DFT results

r2SCAN gives Ba2Mg4Ge3Si (P-4m2) a states at the Fermi level of 0.24 per eV per atom. r2SCAN gives TmRhB4 (Pbam, No. 55) a reflectance (450 nm) of 43 %, a reflectance (550 nm) of 41 %, a reflectance (633 nm) of 42 % and a reflectance (650 nm) of 42 %. r2SCAN gives V6InGa (Pm-3, No. 200) a quadrupole coupling size (In) of 23.2 MHz, a highest NQR line (In) of 3.87 MHz, a field gradient Vzz (Ga) of 1.09 ×10²¹ V/m², a field gradient's asymmetry (Ga) of 0.00, a quadrupole coupling size (Ga) of 4.49 MHz and a highest NQR line (Ga) of 2.24 MHz. r2SCAN gives Mg3PdCu2 (P4/mmm, No. 123) an interband ε2 (3 eV) of 5.8 and an interband ε2 (5 eV) of 4.0. r²SCAN+U gives Ti3NbO8 (Cmc2_1, No. 36) a magnetic moment of 0.0 μB per atom. r2SCAN gives La2FeNi3As4 (P-4m2) a band centre from the Fermi level (filled shells, Ni 3d) of -2.13 eV, an electrons per atom (filled shells, As 4s) of 1.6, a band centre from the Fermi level (filled shells, As 4s) of -11.76 eV, an electrons per atom (filled shells, As 4p) of 3.7 and a band centre from the Fermi level (filled shells, As 4p) of -4.12 eV. r²SCAN shifted to the HSE06 gap + spin-orbit coupling gives K2Bi(IO3)5 (Aem2) a refractive index at 589 nm (along a) of 2.04, a refractive index at 589 nm (along b) of 2.09 and a refractive index at 589 nm (along c) of 2.05. r2SCAN gives Na4HgF7 (Cm, No. 8) a site moments (Hg) of 0.20 μB. r²SCAN+U predicts that Ca2FeO4 (I4_1/acd, No. 142) has a magnetisation of 0.56 T and a spin polarisation at Fermi level of 100 %. r2SCAN predicts that Y2Sc4Al3N3 (C2/c, No. 15) has a mean Bader basin volume (Y) of 16.2 Å³, a mean Bader basin volume (Sc) of 10.6 Å³, a mean Bader basin volume (Al) of 27.3 Å³ and a mean Bader basin volume (N) of 15.0 Å³. r2SCAN gives ZrMnFeP2 (I-4m2, No. 119) a mean interband ε2 from 800 to 2500 nm of 31. r2SCAN predicts that Y6Sc2Mg (P4_2/mnm, No. 136) has a states at the Fermi level of 0.97 per eV per atom.